First-principles data

formula & space group & system & method & remark & result \\
\hline
CuAu-I ordered InGaAs$_2$ & - & As antisite on the In site, alloy with ordered site occupancies, energetically preferred defect structure taken separately for each charge & DD-r2SCAN & not checked against measurements & (+2/+1) charge transition level above the VBM 0.32 eV; pressure derivative of the (+2/+1) level position above the valence-band maximum 6 meV/GPa; ∂(E$_{CBM}$ − ε(+2/+1))/∂P 94 meV/GPa \\
cubic GaAl$_3$P$_4$ & P$\bar{4}$3m, cubic & substitutional Mo on the Al site, chemically ordered alloy & G₀W₀@r2SCAN + r2SCAN relaxation energies & less sure for a partly filled d or f shell; not converged with the cell's size; not checked against measurements & (0/-1) charge transition level above the VBM 2.25 eV \\